Calculated properties

- sodium lithium scandium telluride (NaLiSc₂Te₄) (space group I4̄): r2SCAN+D3(BJ) static εr 7.6
- Mo3Zn (space group Pm-3n): DFT (r2SCAN) room-temperature resistivity 79.1 μΩ-cm
- indium aluminum gallium phosphide (InAlGa₂P₄) (space group Pmm2): DFT-PBEsol average volume per atom 21.4 Å³ per atom
- Sc-Ni-Ru-Ir compound Sc₆NiRu₂Ir₃ (space group C2/m): DFT (r2SCAN) (remark: without LO-TO splitting) highest phonon wavenumber at q = 0 (without LO–TO splitting) 295 cm-1
- HfZrRu2Bi2 (space group P-4m2): DFT-PBEsol C33 211.1 GPa, C44 29.36 GPa, Poisson's ratio (Hill) 0.375, polycrystalline longitudinal elastic wave velocity vl 4.062 km s⁻¹, S-wave velocity of the polycrystalline material 1.818 km s⁻¹, ΘD (elastic) 219.4 K
- Be2Ge2BiSb3 (space group C2): MACE-MPA-0 (machine-learned potential) average volume per atom 26.6 Å³ per atom
- Ti₄AsN₂S (space group P6̄m2): DFT-PBEsol lowest q = 0 optical phonon frequency ν_opt (minus sign if imaginary) 145.8 cm-1, phonon contribution to the basal-plane electrical resistivity at 300 K 18.13 μΩ-cm, c-axis electron-phonon resistivity at 300 K 21.83 μΩ-cm, λ 0.286, electron mean free path (EMFP) at 300 K 9.104 nm
- Sc-Zr-Au compound ScZrAu₆ (space group P4/mmm): DFT (r2SCAN) formation energy -0.38 eV atom⁻¹